Simulation summary

With PBEsol, we obtain for ZnPo in P63mc (remark: without LO-TO splitting) a highest Γ-point phonon frequency of 163 cm^-1.